Calculated properties

Compound	Symmetry	System	Functional	Result
HfSc26N27	Fm-3m, #225	NM calculation	r²SCAN	E_form -2.2 eV/atom
Ca4Ta2O9	P-3c1	-	HSE06	computed Eg^dir 6.28 eV
ScBiO4	I4_1md, #109	-	r²SCAN	volume 13 Å³ per atom
In2Ti4C	I4_1/amd, #141	(0 0 1)-oriented surface	the study of adsorption in HSE06 (starting from r2SCAN's structures)	ΔE_H* (HSE06) -0.03 eV
Bi3O2S3	I4/mmm	(001) surface	r2SCAN+D4	γ_surf 0.3 J/m^2
MnNaGe	P4/nmm, #129	-	r²SCAN	density ρ 3.84 g/cm³; energy above the lowest-energy combination of other phases -19 meV atom⁻¹; E_coh 2.91 eV/atom; Fermi-level density of states 0.39 per eV per atom
MoTaC	C2/m, #12	sulfur in an interstitial position	r²SCAN	relaxation volume Ω_rel of an interstitial sulfur atom 14.2 Å3; net spin moment change of the simulation cell after inserting one sulfur atom 0.00 μ_B
AlGeP	P3m1, #156	-	HSE06	computed E_gap 1.3 eV